r2SCAN run on monoclinic Ga2O3, Ga vacancy complexed with a Ca dopant on a Ga site, on the Ga site with 4 O neighbours at a mean 1.84 Å and the Ga site with 4 O neighbours at a mean 1.84 Å, net spin 3 μB at charge +3 and 4 μB at charge +2 (remark: it has rearranged away from the named sites; the same atoms are lower as another defect; the spin is unsure; one charge is never the lowest (negative U); one vibration describes it poorly; one charge would lose its carrier to a band; the host also self-traps holes; such barriers missed their lab check, and real ones can be far lower) finished: classical hole-capture energy barrier from the crossing of the configuration-coordinate curves, initial charge +2 = 1.16 eV